[ReO₃(C₄H₅O₆)(H₂O)] (solvent: water), distorted octahedral, singlet, ligand bound by 1 alcohol O and 1 carboxyl O, protonated at alcohol O and carboxyl O ×2; ligand, in any protonation state: L-tartrate | ωB97M-V/SMD//B3LYP-D4 with no outer waters | intrinsic atomic orbital charge on Re: 2.19 e | intrinsic atomic orbital charge on the L-tartrate ligand: -0.31 e | intrinsic atomic orbital charge on the water ligand: 0.09 e | mean intrinsic atomic orbital charge per oxo ligand: -0.66 e | intrinsic atomic orbital charge on the most positive H: 0.452 e